TaSSe (P-3m1) (P-3m1-type order, 10% pairs of dissimilar atoms) was studied in r²SCAN, where its calculated energy gap equals 0.00 eV. When TaSSe (1T, P-3m1) is measured, the band gap is 0 eV (a metal, no gap).
RbKRhF<sub>6</sub> (F-43m) (uniaxial [001] strain of -0.75%) was studied in PBEsol, where its calculated energy gap equals 0.00 eV.